Computed values

## 3R β-CCuNS (R3m), point defect Asᵢ
the study of a defect (r2SCAN, against HSE06's band edges) results
defect formation enthalpy at mid-gap E_F under the growth conditions most favourable to the defect: 2.71 eV
interstitial formation energy at mid-gap (elemental reference): 2.32 eV

## orthorhombic HgIn₂Se₃ (Pmma), (001) slab
r2SCAN+rVV10 results
surface energy γ: 0.2 J/m2

## Pd2Be (I4/mmm)
DFT-PBEsol results
bulk modulus B_0: 195 GPa

## rhombohedral AgSc₄Zn₃ (R3̄m)
DFT-r2SCAN results
cell volume per atom: 19 Å^3/atom

## tetragonal SSe₃Zn₄ (I4̄2m)
r2SCAN+rVV10 results
cell volume per atom: 22 Å^3/atom

## tetragonal Ni₂Si₂Zr (I4/mmm)
DFT-PBEsol results
E_f: -0.9 eV per atom

## tetragonal La₂Te₄Y (I4̄2d), (112) slab, slab: large
RPBE results
energy of hydrogen adsorption with the revised Perdew–Burke–Ernzerhof (RPBE) functional: -0.49 eV

## trigonal F₆HfRb₂ (P3̄m1)
DFT-r2SCAN results
volumetric mass density: 4.99 g cm⁻³
decomposition energy (negative if stable): -20 meV per atom
cohesive energy (E_coh): 5.16 eV per atom

## Ag2HgGeSe4 (I-4), (110) surface
r2SCAN+rVV10 results
remark: perhaps lowered by a distortion
surface energy γ: 0.4 J/m2

## triclinic Al₈Cd₈PSb₇Te₈ (P1)
HSEsol results
E_f: -0.4 eV per atom

## TaW4 (R-3m)
DFT-r2SCAN results
cell volume per atom: 16 Å^3/atom

## monoclinic B₇CFe₈Li₁₆O₃₂ (C2)
DFT-HSE06 results
calculated E_gap: 1.5 eV

## monoclinic CoO₅RuSr (C2/c)
DFT-HSE06 results
largest local moment: 2.83 μB
μ_0M: 0.11 T
energy advantage of parallel spin alignment over the best alternative arrangement: -206 meV per magnetic atom

## α-B₂MnO₄
r2SCAN+U results
E_form of the lowest-energy stoichiometric antisite pair: 3.98 eV

## scheelite-type BaMoO4 (I41/a)
r2SCAN+U+rVV10 results
modulus of rigidity: 27 GPa
elastic modulus (E): 71 GPa

## orthorhombic Pd₇Se₄ (P2₁2₁2), (100) slab
r2SCAN+rVV10 results
surface energy γ: 1.2 J/m2

## triplite-type Co₂FO₄P
r2SCAN+U results
E_f: -2.1 eV per atom

## monoclinic OSc₄ (P2/m), (102) slab
DFT-r2SCAN results
work function φ: 3.2 eV

## trigonal MgP₂Zn₂ (P3̄m1), (101̄1) slab
r2SCAN+rVV10 results
surface energy γ: 0.7 J/m2

## Cu16Mg7FeO32 (C2)
r2SCAN+U results
E_f: -1.2 eV per atom

## tetragonal CaGe₃Ir (I4mm), (001) slab, slab: large
DFT-r2SCAN results
r²SCAN ΔE_ads(H): -0.657 eV

## copper metaborate B₂CuO₄
DFT-r2SCAN results
remark: the magnetic order is undecided
magnetization M: 0.1 μB per atom

## tetragonal AlCu₂InTe₄ (I4̄)
r2SCAN+rVV10 results
volumetric mass density: 5.69 g cm⁻³
decomposition energy (negative if stable): 2 meV per atom
cohesive energy (E_coh): 3.43 eV per atom

## monoclinic B₃InO₆ (C2), point defect Cuᵢ
r2SCAN, against HSE06's band edges results
donor transition level below the conduction band minimum: 1.54 eV
distance of the deepest charge transition level from the closer band edge: 1.68 eV